DFT results

B3 magnesium sulfide, N replacing S (N$_{S}$), in the growth that favours it most; r2SCAN with HSE06 band edges (remark: further charges may be stable); defect formation energy ΔH$_D$,q (q = +2, E$_F$ = E$_V$) 1.63 eV
chalcopyrite BeGeP$_2$, Ge self-interstitial (Ge$_{i}$), in the growth that favours it most; r2SCAN with HSE06 band edges (remark: further charges may be stable); defect formation energy ΔH$_D$,q (q = +4, E$_F$ = E$_V$) 2.91 eV; defect formation energy ΔH$_D$,q (q = +3, E$_F$ = E$_V$) 2.81 eV; defect formation energy ΔH$_D$,q (q = +2, E$_F$ = E$_V$) 3.24 eV
ferroelectric orthorhombic hafnium oxide, Ta replacing Hf (Ta$_{Hf}$), in the growth that favours it most; r2SCAN with HSE06 band edges (remark: further charges may be stable); defect formation energy ΔH$_D$,q (q = +1, E$_F$ = E$_V$) -3.80 eV; defect formation energy ΔH$_D$,q (q = 0, E$_F$ = E$_V$) 0.90 eV; defect formation energy ΔH$_D$,q (q = -1, E$_F$ = E$_V$) 5.91 eV; defect formation energy ΔH$_D$,q (q = -2, E$_F$ = E$_V$) 11.17 eV; defect formation energy ΔH$_D$,q (q = -3, E$_F$ = E$_V$) 16.33 eV
strontium metavanadate (SrV$_2$O$_6$) (C2/m), vacancy on the O sublattice (v$_{O}$), site 4i at 0.02 0 0.68, in the growth that favours it most; r2SCAN with HSE06 band edges (remark: further charges may be stable; The perfect crystal gains by a distortion that a defect or a carrier set off in another calculation, so it is probably unstable at 0 K, and these numbers are for the undistorted form); defect formation energy ΔH$_D$,q (q = 0, E$_F$ = E$_V$) 1.22 eV
8H-silicon carbide, interstitial Li (Li$_{i}$), in the growth that favours it most; r2SCAN with HSE06 band edges; defect formation energy ΔH$_D$,q (q = -1, E$_F$ = E$_V$) 5.82 eV
BaGa$_4$O$_7$ (Pmn2$_1$), La replacing Ba (La$_{Ba}$), in the growth that favours it most; r2SCAN with HSE06 band edges; defect formation energy ΔH$_D$,q (q = +1, E$_F$ = E$_V$) -2.63 eV; defect formation energy ΔH$_D$,q (q = 0, E$_F$ = E$_V$) 1.92 eV; defect formation energy ΔH$_D$,q (q = -1, E$_F$ = E$_V$) 6.50 eV
ordered Cd$_{0.75}$Zn$_{0.25}$O (Pmn2$_1$), Zn self-interstitial (Zn$_{i}$), in the growth that favours it most; r2SCAN with HSE06 band edges (remark: further charges may be stable); defect formation energy ΔH$_D$,q (q = 0, E$_F$ = E$_V$) 0.35 eV
strontium lutetium oxide (SrLu$_2$O$_4$) (Pnma), Lu self-interstitial (Lu$_{i}$), in the growth that favours it most; r2SCAN with HSE06 band edges; defect formation energy ΔH$_D$,q (q = +2, E$_F$ = E$_V$) -1.12 eV
M'-lutetium tantalate (P2/c), Ta self-interstitial (Ta$_{i}$), in the growth that favours it most; r2SCAN with HSE06 band edges; defect formation energy ΔH$_D$,q (q = +1, E$_F$ = E$_V$) 0.43 eV
Ba$_2$InSbO$_6$ (Fm$\bar{3}$m), interstitial H (H$_{i}$), in the growth that favours it most; r2SCAN with HSE06 band edges; defect formation energy ΔH$_D$,q (q = 0, E$_F$ = E$_V$) 1.18 eV
magnesium orthosilicate (Mg$_2$SiO$_4$) (Cmc2$_1$), antisite Si on the Mg sublattice (Si$_{Mg}$), site 4a at 0 0.36 0.17, in the growth that favours it most; r2SCAN with HSE06 band edges (remark: further charges may be stable); defect formation energy ΔH$_D$,q (q = +2, E$_F$ = E$_V$) -6.30 eV; defect formation energy ΔH$_D$,q (q = +1, E$_F$ = E$_V$) -0.41 eV; defect formation energy ΔH$_D$,q (q = 0, E$_F$ = E$_V$) 4.51 eV
Hf1 O9 Si3 Sr1 (P-6c2), Hf-site Al, at the chemical potential limit most favorable to the defect; r2SCAN with HSE06 band edges (remark: further charges may be stable); defect formation energy ΔH$_D$,q (q = 0, E$_F$ = E$_V$) 1.85 eV; defect formation energy ΔH$_D$,q (q = -1, E$_F$ = E$_V$) 3.71 eV
Hf$_3$SiO$_8$ (I$\bar{4}$2m), Sm replacing Hf (Sm$_{Hf}$), site 2a at 0 0 0, in the growth that favours it most; r2SCAN with HSE06 band edges; defect formation energy ΔH$_D$,q (q = 0, E$_F$ = E$_V$) 1.80 eV; defect formation energy ΔH$_D$,q (q = -1, E$_F$ = E$_V$) 2.73 eV
Ba$_2$LaBiO$_6$ (C2/m), Mn replacing Bi (Mn$_{Bi}$), in the growth that favours it most; r2SCAN with HSE06 band edges (remark: further charges may be stable); defect formation energy ΔH$_D$,q (q = +3, E$_F$ = E$_V$) -0.45 eV; defect formation energy ΔH$_D$,q (q = +2, E$_F$ = E$_V$) 0.02 eV; defect formation energy ΔH$_D$,q (q = +1, E$_F$ = E$_V$) 0.88 eV; defect formation energy ΔH$_D$,q (q = 0, E$_F$ = E$_V$) 1.99 eV; defect formation energy ΔH$_D$,q (q = -1, E$_F$ = E$_V$) 3.17 eV
Ba$_2$SrTeO$_6$ (R$\bar{3}$), O self-interstitial (O$_{i}$), in the growth that favours it most; r2SCAN with HSE06 band edges; defect formation energy ΔH$_D$,q (q = +1, E$_F$ = E$_V$) 1.27 eV
monoclinic Sr$_2$ScSbO$_6$, vacancy on the Sc sublattice (V$_{Sc}$), in the growth that favours it most; r2SCAN with HSE06 band edges; defect formation energy ΔH$_D$,q (q = +3, E$_F$ = E$_V$) 2.56 eV